DFT results

initially clean asymmetric-dimer Si(100)-p(2×2) with HF added to a coverage of 3.4 × 10¹⁴ cm⁻², recoil ejection of SiF from the surface, T = 0 K, supercell area 1.18 nm², one trajectory following a 8.667 eV outward normal recoil of the whole SiF species, with its Si atom 1.51 Å deeper than the topmost atom and 3 Si–Si bonds to the surface
functional: r²SCAN molecular dynamics
potential energy change at 8.8 fs: 0.97 eV
potential energy change at 19.3 fs: 3.01 eV
potential energy change at 29.8 fs: 4.53 eV
potential energy change at 44.8 fs: 5.39 eV
potential energy change at 61.3 fs: 5.66 eV
potential energy change at 79.3 fs: 6.29 eV

N vacancy in a stack of amorphous HfO2 and amorphous SiO2 between TiN(001) electrodes with 1.7 more O per nm², in the electrode's outer plane at interface 1 (with the amorphous HfO2), at a site bonded to 5 Ti, 8.6×10¹³ per cm²
functional: DFT-r2SCAN
remark: one site in one model; not checked against measurements
formation energy with the electron reservoir at the electrode Fermi level and N2 molecules as the atomic reservoir: 2.95 eV

unimolecular gas-phase decomposition of Pt(CO)2(OH2) to Pt(CO)2 + H2O
functional: r²SCAN-D4//ωB97X-D3(BJ)
remark: not checked against measurements
BDE(0 K): 0.24 eV

a-In-Ga-Zn-O (In:Ga:Zn = 1:3:6) containing an F_i defect, fluoride site at q = -1, F–Zn bond lengths 2.00, 2.19 and 2.26 Å, E_F at the CBM, referenced to ½F2
functional: DD-PBE0
remark: a learned potential made the glass; not checked against measurements; one site in one model
energy required to form the defect in charge state -1: -3.79 eV

gas-phase electron-impact dissociative ionization SnH3(NiPr2) + e⁻ → H⁺ + SnH2(NiPr2) + 2e⁻
functional: r²SCAN-D4//ωB97X-D3(BJ)
remark: not checked against measurements
thermochemical threshold at 0 K: 16.39 eV

monoclinic HfO2 (space group P21/c), As on O's site, on the O site with 3 Hf neighbours at a mean 2.08 Å, net spin 0 μB at charge +3 and 1 μB at charge +2, in a metastable form at charge +3
functional: HISS
remark: it has rearranged away from the named sites; one charge is never the lowest (negative U); such values missed their lab check
reorganisation energy λ for q = +3, starting at the q = +2 equilibrium geometry: 1.65 eV
dimensionless Huang–Rhys coupling constant S for the defect relaxing in charge state +3 from its charge +2 geometry: 40
ħω_eff, charge state q = +3, along the +3/+2 configuration coordinate: 38 meV
reorganisation energy λ for q = +2, starting at the q = +3 equilibrium geometry: 1.92 eV
dimensionless Huang–Rhys coupling constant S for the defect relaxing in charge state +2 from its charge +3 geometry: 69
ħω_eff, charge state q = +2, along the +3/+2 configuration coordinate: 25 meV

reaction CCHCHCCHC* → CHCCHCHC* + C* on Rh(111) precovered with 4.0 CO per nm², surface cell area 1.01 nm²
functional: optB88-vdW//rev-vdW-DF2
remark: not checked against measurements
energy change of the surface reaction, each species adsorbed on its own: 0.12 eV

Ge (space group Fd-3m), recoiling Ge atom, bonded to 4 Ge, 144-atom cell at 0 K, kicked about 3° off [-1-1-1], 69° from pointing at a bonded neighbour, on a line that passes 2.1 Å from the Ge atom 4.2 Å ahead
functional: r²SCAN molecular dynamics
remark: not checked against measurements
total formation energy of the relaxed defects left by a recoil of 9.95 eV: 6.01 eV

TiAlN2 (space group I41/amd), O trapped at a vacancy of Ti, O next to 1 N and 1 Al, one Al atom moved from its own site to a site of Ti, host N displaced off the lattice sites, including the vacancy's formation, O taken from O2 gas, removed Ti referred to the pure element
functional: RPBE on rescaled r²SCAN geometries
remark: not checked against measurements; a site further from the vacancy may bind it more
E_sol (no ZPE): 3.00 eV
energy of dissolution (r2SCAN ZPVE included): 3.05 eV

twin boundary on (011) in MnP-type NiSi
functional: DFT-r2SCAN
radius of the largest sphere that contains no nucleus: 1.95 Å

free pair of neutral lithium and iodine atoms, lowest state found, E(AB) − E(A) − E(B)
functional: scalar-relativistic MP2
remark: not checked against measurements
E_int at R = 1.5 Å: 4.023 eV
E_int at R = 1.6 Å: 1.491 eV
E_int at R = 1.8 Å: -1.624 eV
E_int at R = 2 Å: -3.112 eV

InGaZnO4 in the amorphous state, Ga atom (bonded to 4 O at 1.84 to 1.87 Å) (the 2nd highest in coupling of 3 such), quenched structure 8, no defects
functional: DFT-r2SCAN
remark: such values missed their lab check; a learned potential made the glass
nuclear quadrupole coupling constant C_Q of ⁷¹Ga: 10.0 MHz
electric field gradient asymmetry parameter: 0.50

α-Al2O3 (space group R-3c), As on Al's site, with the pure elements as reservoirs
functional: r²SCAN with HSE06 band edges
remark: not checked against measurements
midgap formation energy: 8.11 eV
favoured charge state with the Fermi energy at the middle of the band gap: 0.00 e

reaction 13 NiSi(s) + Ni(CH2CHCH2)2(g) → 7 Ni2Si(s) + 6 SiC(s) + 5 H2(g)
functional: optB88-vdW//rev-vdW-DF2
remark: this method missed its lab check, putting depositions too far uphill
reaction energy from total electronic energies: -3.31 eV
Gibbs free energy of reaction at 200 °C and 1 bar partial pressure of each gas: -6.09 eV
Gibbs free energy of reaction at 300 °C and 1 bar partial pressure of each gas: -6.49 eV
Gibbs free energy of reaction at 400 °C and 1 bar partial pressure of each gas: -6.87 eV

a-In–Ga–Zn–O with cation ratio In:Ga:Zn = 4:1:1, In atom (bonded to 5 O; 3.91 Å from the defect) at an O vacancy (charge 0; the missing O was bonded to 2 In and 2 Ga; nearest metals Ga at 1.5 Å, Ga at 1.7 Å, In at 2.3 Å, In at 2.4 Å and Ga at 3.4 Å)
functional: DFT-r2SCAN
remark: such values missed their lab check, which had only other elements; a learned potential made the glass; the structure isn't a minimum in HSE06
¹¹⁵In NMR quadrupolar coupling parameter C_Q: -238 MHz
electric field gradient asymmetry parameter: 0.51

clean W(110) surface, H2 adsorbed on a full inhibitor layer of bis(dimethylamino)dimethylsilane (bound by SiMe2(NMe2)2 → SiC4H12N* + C2H6N*; 1.3 per nm²), 1.48 nm² supercell
functional: transition-state theory on r²SCAN+rVV10
remark: this method missed its lab check on layers' densities and losses
log10 of the pre-exponential factor for molecular desorption in s⁻¹ at 250 °C: 11.7
common logarithm of k_des in s⁻¹ for the molecularly adsorbed species leaving intact at 150 °C: 12.2
common logarithm of k_des in s⁻¹ for the molecularly adsorbed species leaving intact at 250 °C: 12.1
common logarithm of k_des in s⁻¹ for the molecularly adsorbed species leaving intact at 350 °C: 12.0
common logarithm of k_des in s⁻¹ for the molecularly adsorbed species leaving intact at 450 °C: 11.9

NiAl (space group Pm-3m), Ta migration by the vacancy mechanism, on Ni's site, paired with a vacancy of Ni
functional: DFT-r2SCAN
remark: not checked against measurements
binding energy of the solute–vacancy pair (positive values mean binding): 0.18 eV

amorphous TiO2 with 4.1×10¹⁴ OH/cm², reaction O-H* + MoO2(acac)2 → O-MoO(OH)(acac)2* (MoO2(acac)2 = bis(acetylacetonato)dioxomolybdenum), lateral cell area 1.46 nm², under 10 Pa of gas
functional: transition-state theory on optB88-vdW//r²SCAN+rVV10
remark: r2SCAN+rVV10 missed its lab check on sticking probabilities; a higher saddle may lie on the way; a lower path may exist; a lower, reacted state exists; one patch of a glass that a learned potential made; with estimated vibrations
decadic logarithm of the rate coefficient in s⁻¹ for reaction out of the adsorbed state at 250 °C: 1.8

ligand dissociation step AlH2(Me-amd)(ad) → AlH2(ad) + Me-amd(ad) on copper (111), Me-amd: N,N'-dimethylacetamidinate
functional: rev-vdW-DF2
remark: this method missed its lab check; DFT didn't follow the whole path; a reactant or product has no intact minimum
apparent activation barrier, referenced to the gas-phase reactant: -0.54 eV

ordered In0.75Al0.25As (space group P-43m), point defect N_i, chemically ordered alloy
functional: DFT-HSE06
distance between N and its nearest neighbor Al in the +1 charge state: 1.78 Å
distance between N and its nearest neighbor As in the 0 charge state: 1.79 Å
distance between N and its nearest neighbor Al in the -1 charge state: 1.77 Å

non-crystalline In-Zn oxide of metal composition In:Zn = 1:2, metal with a share of the trapped electrons at an O vacancy (charge 0)
functional: LAK on r²SCAN geometries
remark: such values missed their lab check, which had only other elements; a learned potential made the glass; some sites may ionize in a larger cell; some sites aren't minima in HSE06; some sites include a lasting rearrangement of the glass
mean abs(C_Q) of ¹¹⁵In over 10 sites where the atom is In: 252 MHz
min abs(C_Q) for ¹¹⁵In over 10 sites where that atom is In: 61 MHz
maximum magnitude of the ¹¹⁵In quadrupolar coupling constant C_Q over 10 In sites: 469 MHz
1σ spread in the magnitude of C_Q(¹¹⁵In) across 10 In sites: 116 MHz
¹¹⁵In NMR quadrupolar coupling magnitude abs(C_Q), averaged over the 4 sites with 3 In–O bonds each: 332 MHz
¹¹⁵In NMR quadrupolar coupling magnitude abs(C_Q), averaged over the 3 sites with 4 In–O bonds each: 243 MHz

CHNH* → HCN* + H* on the Sc/Si-terminated ScSi(010) surface (lattice constants c < a < b)
functional: harmonic transition-state theory on r²SCAN+rVV10//rev-vdW-DF2
remark: the same calculation in rev-vdW-DF2 missed its lab check on barriers
log₁₀ of the forward rate constant k_f (s⁻¹) at 200 °C: -2.3
log₁₀ of the forward rate constant k_f (s⁻¹) at 300 °C: 0.5
log₁₀ of the forward rate constant k_f (s⁻¹) at 400 °C: 2.4
log10 of the backward rate constant in site⁻¹ s⁻¹ at 300 °C and unit coverages: -0.4

NH2 on alpha-cristobalite SiO2(101) bearing 4.9 surface Si-CH3 groups per nm², not dissociated, surface concentration 0.61E14 cm-2
functional: r²SCAN+rVV10
shortest nonbonded H···O distance between adsorbate H and surface O: 2.31 Å
largest N-H bond length change upon adsorption: 0.002 Å

the gas-phase abstraction IrCl3 + H → IrCl2 + HCl
functional: transition-state theory with Eckart tunneling on r²SCAN-D4//ωB97X-D3(BJ)
remark: not checked against measurements; in ωB97M-V at 300 °C it's limited by collisions, so only an upper bound; overstated, as the saddle lies below the reactants; strong spin-orbit coupling is left out
log10 of the high-pressure-limit rate constant (cm³ molecule⁻¹ s⁻¹) at 100 °C: -8.7
log10 of the high-pressure-limit rate constant (cm³ molecule⁻¹ s⁻¹) at 200 °C: -8.6
log10 of the high-pressure-limit rate constant (cm³ molecule⁻¹ s⁻¹) at 300 °C: -8.6
log10 of the high-pressure-limit rate constant (cm³ molecule⁻¹ s⁻¹) at 400 °C: -8.5

hydroxylated (-111) surface of monoclinic ZrO2, with 4.5 bridging OH groups per nm², reaction RuCp2 → Ru(C5H5)* + C5H5* (RuCp2 = bis(cyclopentadienyl)ruthenium), lateral cell area 1.33 nm², under 10 Pa of gas
functional: transition-state theory on ωB97M-V//r²SCAN+rVV10
remark: r2SCAN+rVV10 missed its lab check on sticking probabilities; the saddle may be that of another motion; with estimated vibrations
decadic logarithm of the rate coefficient in s⁻¹ for reaction out of the adsorbed state at 250 °C: -9.5

capacitor at V = 0 (film: wurtzite AlN (0001), both electrodes: HfN (111) with N termination), sharp-interface monodomain model, 8 cation planes, HfN (NaCl prototype, Fm-3m) strained to the film's in-plane cell
functional: TASK on r²SCAN+rVV10 geometries
remark: not checked against measurements
normal component of the electric field within the film (negative if directed against the polarisation): 10.1 MV/cm

gaseous CrOBr2⁻, quartet, anion of: dibromooxochromium
functional: ωB97X-D3(BJ)
harm. freq. (mode 1/6, ascending): 69 cm^-1
harm. freq. (mode 2/6, ascending): 96 cm^-1
harm. freq. (mode 3/6, ascending): 169 cm^-1
harm. freq. (mode 4/6, ascending): 222 cm^-1
harm. freq. (mode 5/6, ascending): 339 cm^-1
harm. freq. (mode 6/6, ascending): 1002 cm^-1

an isolated pair of neutral Li and Pd atoms, lowest electronic state found, classical scattering by the repulsive part of the potential, by centre-of-mass energy
functional: scalar-relativistic LDA
remark: not checked against measurements
σ_m at 100 eV: 1.89 Å²
σ_m at 300 eV: 1.01 Å²
σ_m at 1000 eV: 0.448 Å²
σ_m at 3000 eV: 0.179 Å²

clean Ru(0001) surface, HfI4 adsorbed on a full inhibitor layer of acetylacetone (enol) (bound by Hacac → C5H7O2* + ½ H2; 2.5 per nm²), less one molecule per cell,, 1.57 nm² supercell
functional: transition-state theory on optB88-vdW//r²SCAN+rVV10
remark: not checked against measurements; with estimated vibrations
activation energy of non-dissociative desorption at 250 °C (Arrhenius): 1.83 eV
common logarithm of k_des in s⁻¹ for the molecularly adsorbed species leaving intact at 150 °C: -3.3
common logarithm of k_des in s⁻¹ for the molecularly adsorbed species leaving intact at 250 °C: 0.9
common logarithm of k_des in s⁻¹ for the molecularly adsorbed species leaving intact at 350 °C: 3.7

non-crystalline Ga-Zn oxide of metal composition Ga:Zn = 1:5, O atom (neighbours Zn at 1.94 Å (which has 4 O), Zn at 1.97 Å (3 O), Zn at 2.04 Å (4 O), Zn at 2.06 Å (4 O); 3.19 Å from the defect) at an O vacancy holding one H (charge 0; as H on metal; the missing O was bonded to 4 Zn; nearest metals Zn at 1.9 Å, Zn at 1.9 Å, Zn at 1.9 Å, Zn at 2.7 Å and Zn at 2.9 Å)
functional: DFT-r2SCAN
remark: not checked against measurements; a learned potential made the glass; it may ionize in a larger cell; this form is never the stable one in HSE06
contact hyperfine parameter for O-17: -44.6 MHz
oxygen-17 principal hyperfine parameter A of smallest magnitude: -36.7 MHz
principal value of A(¹⁷O) with the second-largest magnitude: -36.9 MHz
largest-magnitude principal value of the ¹⁷O hyperfine tensor: -60.1 MHz

yttrium-doped HfO2 in the polar Pca2_1 phase, Y on 6.25% of cation sites with compensating V_O on 1.56% of O sites, zero external stress, one Hf30Y2O63 SQS supercell, one domain, index 1 for the long axis and 3 for the polar axis, pointing along P relative to fluorite
functional: DFT (LDA)
remark: not checked against measurements
piezoelectric coefficient e33: -1.40 C/m2
piezoelectric coefficient e31: -1.02 C/m2
piezoelectric coefficient e32: -1.31 C/m2
piezoelectric coefficient e15: -0.11 C/m2
piezoelectric coefficient e24: 0.68 C/m2

amorphous In-Al oxide (In:Al = 2:1)
functional: HISS
remark: a learned potential made the glass; not checked against measurements; larger cells give narrower gaps
calculated band gap counting localized tail states as band states: 3.61 eV